We ran GGA-PBEsol on Ba substituting for Na (site 1 of 2) in Na3PaF8 in I4/mmm (1 in 6) and found that its ΔE$_{sub}$ is -1.45 eV.
We ran GGA-PBEsol on HfNi$_{2}$Sb in P6$_{3}$/mmc and found that its density of states N(E) averaged over approximately E$_{F}$ ± 0.2 eV is 0.692 states/eV per atom.
When the (11-20) surface of HfTaN2 in P-6m2 (4.5 Å film) is calculated with r²SCAN, the workfunction is 4.11 eV.
When a neutral Ti-on-Mo antisite in MoTi in Pm-3m (32-atom cell) is calculated with GGA-PBE, the density of states N(E) averaged over approximately E$_{F}$ ± 0.4 eV is 1.448 states/eV per atom.